We ran HSE06 on YScO$_{4}$ [Cm] (pressurized to 3 GPa) and found that its maximum first-shell bond length around yttrium is 2.358 Å and its volumetric strain is -1.669 %.